First-principles data

Compound & Space group & Theory & Remark & Formation energy per atom [eV atom⁻¹] \\
\hline
AgCu$_4$Mg$_3$Zn intermetallic & Fmm2 & MS1 & doubtful: it includes the strain energy of another functional's geometry & -0.1 \\